Calculated properties

the reaction CCO* → C2* + O* on Rh(211) precovered with 3.7 CHC per nm² (1.07 nm² cell) was studied in r2SCAN+rVV10//rev-vdW-DF2 (remark: not checked against measurements; the slab's lower magnetic state isn't used), where its energy of reaction with all species adsorbed separately equals 1.09 eV.